Simulation summary

When HfO2, o-phase, Pbca, antipolar (epitaxially strained to the (001) plane of the polar phase at -1% biaxial strain, in its own lowest-energy orientation) is calculated with r²SCAN+rVV10, the average Bader charge per Hf atom is 2.73 e and the average Bader charge per O atom is -1.36 e.